| Crystal | System | Theory | Largest spin moment on one atom [μB] | Energy relative to the unstrained cell [meV/atom] | Mean in-plane stress, positive in tension [GPa] |
|---|---|---|---|---|---|
| K2NiF4-type MnRb2F4 | +1.5% biaxial (001) strain at constant perpendicular cell length | GGA-PBEsol | 4.494 | 1.536 | 1.354 |